{"compound": "anatase (TiO2)", "system": "Cr(Ti) center, charge +2, spin 1, about Cs symmetry, nucleus: O with 1 Cr at 1.62 Å and 2 Ti at 2.18 to 2.30 Å, 1.62 Å from the atom with the most spin", "method": "PBEsol on HSE06 geometries", "remark": "a lower, rearranged state exists; the ground state is unsure; not a gapped ground state in this method", "isotropic ¹⁷O hyperfine coupling a [MHz]": 3.12, "axial ¹⁷O hyperfine coupling b (A∥ = a + 2b) [MHz]": 2.23, "quadrupole coupling eQVzz/h of ¹⁷O [MHz]": 1.35, "net spin on the atom (in its Voronoi cell) [electrons]": -0.083}